DFT results

With HSE06, we obtain for the (100) face of tetragonal Cr8N (P42/mnm, No. 136) (16.5 Å slab) (remark: doubtful: it includes the strain energy of another functional's geometry) an E_surf of 3.43 J/m^2.
With MACE-MPA-0 (machine-learned potential), we obtain for the (11-20) face of rhombohedral Ba2PtPdGa6 (R-3m, No. 166) (6.5 Å slab) an E_surf of 0.61 J/m^2.